DFT-r2SCAN predicts that Al₄Si₃ (Pmma) has a mass per unit volume of 2.55 g/cm^3, an energy relative to the most stable decomposition products of 67 meV/atom, an atomisation energy per atom of 3.99 eV/atom and a N(E_F) of 0.25 per eV per atom.
DFT-r2SCAN predicts that NaAg₃O₂F₂ (Pbam) (no spin) has a mass per unit volume of 6.48 g/cm^3 and an atomisation energy per atom of 3.21 eV/atom.
DFT-r2SCAN gives InMoN₂ (P4₂/mmc) a mass per unit volume of 6.12 g/cm^3, an energy relative to the most stable decomposition products of 341 meV/atom, an atomisation energy per atom of 4.43 eV/atom and a N(E_F) of 0.41 per eV per atom.
r²SCAN+rVV10 gives NiAlSb (P4/nmm) a mass per unit volume of 6.76 g/cm^3, an energy relative to the most stable decomposition products of 236 meV/atom, an atomisation energy per atom of 4.03 eV/atom and a N(E_F) of 0.29 per eV per atom.
r²SCAN+U+rVV10 gives Bi2NiHfO6 (P21/c) a mass per unit volume of 9.84 g/cm^3 and an energy relative to the most stable decomposition products of 58 meV/atom.
DFT-r2SCAN gives Y₃Au₂Ga₉ (Immm) a mass per unit volume of 8.11 g/cm^3, an energy relative to the most stable decomposition products of 19 meV/atom, an atomisation energy per atom of 3.78 eV/atom and a N(E_F) of 0.28 per eV per atom.
r²SCAN+rVV10 predicts that HfRuTaO₇ (P2₁/c) has a mass per unit volume of 8.43 g/cm^3, an energy relative to the most stable decomposition products of 30 meV/atom and an atomisation energy per atom of 6.77 eV/atom.
DFT-r2SCAN predicts that NaMoO₂ (R-3m) has a mass per unit volume of 5.97 g/cm^3, an energy relative to the most stable decomposition products of 138 meV/atom, an atomisation energy per atom of 4.92 eV/atom and a N(E_F) of 0.11 per eV per atom.
DFT-PBEsol predicts that MoTcP₂ (P-6m2) has a mass per unit volume of 7.63 g/cm^3, an energy relative to the most stable decomposition products of 52 meV/atom and a N(E_F) of 0.44 per eV per atom.
r²SCAN+U gives BiFe₂SbO₆ (Cm) a mass per unit volume of 6.63 g/cm^3 and an energy relative to the most stable decomposition products of 51 meV/atom.
DFT-r2SCAN gives Co₂Ru₅ (Cm) a mass per unit volume of 11.57 g/cm^3, an energy relative to the most stable decomposition products of 26 meV/atom, an atomisation energy per atom of 5.82 eV/atom and a N(E_F) of 0.82 per eV per atom.
DFT-r2SCAN gives TaRe (Pm-3m) a mass per unit volume of 18.84 g/cm^3, an atomisation energy per atom of 8.26 eV/atom and a N(E_F) of 0.207 per eV per atom.
DFT-r2SCAN predicts that SrRh₂Ge₄ (Pnma) has a mass per unit volume of 7.33 g/cm^3, an energy relative to the most stable decomposition products of 104 meV/atom, an atomisation energy per atom of 4.53 eV/atom and a N(E_F) of 0.37 per eV per atom.
r²SCAN+rVV10 predicts that Co₃AsP (Pnma) has a mass per unit volume of 7.30 g/cm^3, an energy relative to the most stable decomposition products of 186 meV/atom, an atomisation energy per atom of 4.50 eV/atom and a N(E_F) of 0.63 per eV per atom.
SCAN predicts that rhodium vanadate (Pnc2) has a mass per unit volume of 6.04 g/cm^3.
DFT-r2SCAN gives GaB (Fmmm) a mass per unit volume of 5.64 g/cm^3, an energy relative to the most stable decomposition products of 337 meV/atom, an atomisation energy per atom of 4.18 eV/atom and a N(E_F) of 0.20 per eV per atom.
DFT-r2SCAN gives Mg₃Au (Pm-3n) a mass per unit volume of 5.86 g/cm^3, an atomisation energy per atom of 2.44 eV/atom and a N(E_F) of 0.44 per eV per atom.
DFT-r2SCAN gives SrMgSi₂F₁₂ (P-3) a mass per unit volume of 3.41 g/cm^3, an energy relative to the most stable decomposition products of 24 meV/atom and an atomisation energy per atom of 5.12 eV/atom.
r²SCAN+rVV10 gives Ge₂TaSe₄ (P1) a mass per unit volume of 6.68 g/cm^3, an energy relative to the most stable decomposition products of 76 meV/atom, an atomisation energy per atom of 4.36 eV/atom and a N(E_F) of 0.29 per eV per atom.
r²SCAN+U predicts that titanium(III) oxide (Immm) has a mass per unit volume of 4.23 g/cm^3 and an energy relative to the most stable decomposition products of -40 meV/atom. When Ti2O3 (corundum, R-3c) is measured, the density is 4486 kg/m³ (calculated density).
r²SCAN+rVV10 gives YBiIrO₅ (P-1) a mass per unit volume of 9.16 g/cm^3, an energy relative to the most stable decomposition products of 33 meV/atom and an atomisation energy per atom of 5.60 eV/atom.
DFT-r2SCAN predicts that baddeleyite (zirconia) has a mass per unit volume of 5.78 g/cm^3, an energy relative to the most stable decomposition products of -364 meV/atom and an atomisation energy per atom of 7.53 eV/atom. In experiments on it, the density is 5.68 g/cm³ (α) and the cohesive energy is 7.63 eV per atom (monoclinic, atomization enthalpy at 298 K, thermochemical cycle).
r²SCAN+rVV10 predicts that In₂BiSe (R-3m) (no spin) has a mass per unit volume of 7.86 g/cm^3, an atomisation energy per atom of 2.88 eV/atom and a N(E_F) of 0.369 per eV per atom.
r²SCAN+D4 predicts that LiAg₃Se₂ (P-3m1) has a mass per unit volume of 6.67 g/cm^3, an energy relative to the most stable decomposition products of 66 meV/atom and a N(E_F) of 0.02 per eV per atom.
DFT-PBEsol gives CrTiNb₈O₇ (P4/mmm) a mass per unit volume of 7.45 g/cm^3, an energy relative to the most stable decomposition products of 94 meV/atom and a N(E_F) of 0.61 per eV per atom.
r²SCAN+rVV10 predicts that NiCu₂GeAs₃ (P-1) (no spin) has a mass per unit volume of 7.15 g/cm^3, an atomisation energy per atom of 3.83 eV/atom and a N(E_F) of 0.376 per eV per atom.
r²SCAN+rVV10 gives CuZnIn (Imma) a mass per unit volume of 8.55 g/cm^3, an energy relative to the most stable decomposition products of 87 meV/atom, an atomisation energy per atom of 2.83 eV/atom and a N(E_F) of 0.29 per eV per atom.
DFT-PBEsol gives BaCoN (Cmcm) a mass per unit volume of 5.79 g/cm^3, an energy relative to the most stable decomposition products of 50 meV/atom and a N(E_F) of 0.19 per eV per atom.
r²SCAN+U predicts that MnFeF₅ (P2₁/c) has a mass per unit volume of 3.79 g/cm^3 and an energy relative to the most stable decomposition products of 16 meV/atom.
DFT-r2SCAN gives Ba₂WS₅ (P2₁/c) a mass per unit volume of 4.27 g/cm^3, an energy relative to the most stable decomposition products of 30 meV/atom and an atomisation energy per atom of 4.90 eV/atom.
DFT-r2SCAN predicts that Mn2IrAl (P1) has a mass per unit volume of 9.36 g/cm^3, an energy relative to the most stable decomposition products of 36 meV/atom, an atomisation energy per atom of 4.81 eV/atom and a N(E_F) of 0.48 per eV per atom.
DFT-r2SCAN gives calcium arsenide (Cmcm) a mass per unit volume of 3.15 g/cm^3 and an atomisation energy per atom of 3.72 eV/atom. Experiment gives Ca3As2 (phase not stated) a density of 3.031 g/cm³ (298 K).